According to HSE06, In<sub>3</sub>Ga<sub>2</sub>AsSb<sub>4</sub> in Imm2, #44 (remark: doubtful: the gap is so narrow that the bands may be inverted) has a hole mass (harmonic mean over directions) of 0.046 m_e. At the WC level, LiTlRuH<sub>6</sub> in P312, #149 shows a hole mass (harmonic mean over directions) of 0.459 m_e.